Computed values

## Mg2Cd (Fm-3m)
DFT (PBEsol) results
density of states within about 0.2 eV of the Fermi level: 0.489 states/eV per atom
mean Fermi velocity: 9.425 10⁵ m/s
Drude plasma energy (mean over directions): 7.168 eV
resistivity times mean free path, ρλ (mean over directions): 9.977 10⁻¹⁶ Ω m²

## CrB-type calcium monosilicide
RPBE results
density of states within about 0.2 eV of the Fermi level: 0.443 states/eV per atom
mean Fermi velocity: 3.814 10⁵ m/s

## zinc-blende tin carbide
PET-OMAD-S (machine-learned potential) results
bulk modulus: 128 GPa

## HfZrCSi (P4/mmm)
AM05 results
volume: 15.6 Å³/atom

## Al2GaN3 (Immm)
DFT (PBEsol) results
formation energy: -0.99 eV/atom

## gamma-titanium aluminide
r2SCAN meta-GGA results
density of states within about 0.2 eV of the Fermi level: 0.781 states/eV per atom
mean Fermi velocity: 4.149 10⁵ m/s
Drude plasma energy (mean over directions): 4.989 eV
Drude plasma energy (in the basal plane): 5.176 eV
Drude plasma energy (along c): 4.593 eV
resistivity times mean free path, ρλ (mean over directions): 9.144 10⁻¹⁶ Ω m²

## AlBNSb (R3m)
PET-OMAD-S (machine-learned potential) results
bulk modulus: 123 GPa

## B1 magnesium sulfide, uniaxial strain ε = -1.5% along [110]
GW (G₀W₀@PBEsol) results
theoretical band gap: 4.10 eV